DFT results

ωB97M-V/C-PCM//B3LYP-D4 run on cleavage by F⁻ with NH₄⁺ of the Si–O bond of Si(NH₂)₂(OH)–OSiH₃, a silicon oxynitride cluster, in aqueous medium, 3 further explicit waters, etchant at 1 mol/L, its parts already together, associative path (remark: this method missed its lab check; the change with temperature is unreliable; probably overstates the barrier, as another protonated group would leave first) finished: log₁₀(k_TST/s⁻¹) per bond (80 °C, [preassociated etchant] = 1 M) = 1.7
RPBE//rev-vdW-DF2 run on F transfer from adsorbed MoF₃ to the Mo/Si-terminated tetragonal MoSi₂(110) surface to give MoF₂* and F* (remark: this method puts whole depositions too far uphill) finished: ΔE_r (each adsorbed species calculated separately) = 0.19 eV